HSE06 predicts that Ru on Si's site in zinc-blende GeSi (F-43m) (remark: further charges may be stable) has a zero phonon line (hole capture at charge -1) of 0.95 eV, a relaxation energy (hole capture at charge -1) of 0.18 eV, a mean phonon energy (hole capture at charge -1) of 27 meV, an emission peak if radiative (hole capture at charge -1) of 0.77 eV and an emission width at 300 K (hole capture at charge -1) of 0.24 eV.
r2SCAN with HSE06 band edges gives vanadium incorporated on the Mg sublattice in perovskite KMgF₃ a zero phonon line (hole capture at charge 0) of 5.41 eV, a relaxation energy (hole capture at charge 0) of 1.79 eV, a mean phonon energy (hole capture at charge 0) of 61 meV, an emission peak if radiative (hole capture at charge 0) of 3.62 eV and an emission width at 300 K (hole capture at charge 0) of 0.85 eV.
r2SCAN+rVV10 with HSE06 band edges predicts that a Mg interstitial in MgZnSe₂ (magnesium zinc selenide) (Pmn2₁) (remark: further charges may be stable) has a zero phonon line (hole capture at charge 0) of 1.83 eV, a relaxation energy (hole capture at charge 0) of 0.39 eV, a mean phonon energy (hole capture at charge 0) of 25 meV, an emission peak if radiative (hole capture at charge 0) of 1.44 eV and an emission width at 300 K (hole capture at charge 0) of 0.35 eV.
HSE06 predicts that a substitutional S atom in diamond cubic Si (Fd3̄m) (remark: further charges may be stable) has a zero phonon line (electron capture at charge +2) of 0.72 eV, a relaxation energy (electron capture at charge +2) of 0.09 eV, a mean phonon energy (electron capture at charge +2) of 41 meV, an emission peak if radiative (electron capture at charge +2) of 0.63 eV and an emission width at 300 K (electron capture at charge +2) of 0.18 eV.
r2SCAN with HSE06 band edges predicts that W incorporated on the Ta sublattice in SrGaTaO₅ (strontium gallium tantalum oxide) (C2/c) has a zero phonon line (hole capture at charge 0) of 3.97 eV, a relaxation energy (hole capture at charge 0) of 1.01 eV, a mean phonon energy (hole capture at charge 0) of 90 meV, a lower bound on the Huang Rhys factor (hole capture at charge 0) of 11.2, a classical barrier to nonradiative capture (hole capture at charge 0) of 2.18 eV and an emission peak if radiative (hole capture at charge 0) of 2.96 eV.
r2SCAN with HSE06 band edges predicts that Nb incorporated on the Hf sublattice in Y₄Hf₃O₁₂ (yttrium hafnium oxide) (P1̄) (Wyckoff site 2i, x = 0.49, y = 0.99, z = 0.75) has a zero phonon line (hole capture at charge 0) of 4.21 eV, a relaxation energy (hole capture at charge 0) of 1.08 eV, a mean phonon energy (hole capture at charge 0) of 71 meV, a lower bound on the Huang Rhys factor (hole capture at charge 0) of 15.1, a classical barrier to nonradiative capture (hole capture at charge 0) of 2.27 eV and an emission peak if radiative (hole capture at charge 0) of 3.13 eV.
r2SCAN with HSE06 band edges predicts that a Zr interstitial in La₂Zr₂O₇ (lanthanum zirconium oxide) (Fd3̄m) (remark: further charges may be stable) has a zero phonon line (hole capture at charge +2) of 3.86 eV.